According to r2SCAN+U, Ra4AcMn3O12 (space group R-3m) has a dNN(Mn–O) of 1.82 Å, a dNN(Ac–O) of 2.41 Å and a dNN(Ra–O) of 2.84 Å.
At the r2SCAN+U level, RbKNp2Cl8 (space group P-1) shows a dNN(Np–Cl) of 2.70 Å, a dNN(K–Cl) of 3.07 Å and a dNN(Rb–Cl) of 3.19 Å.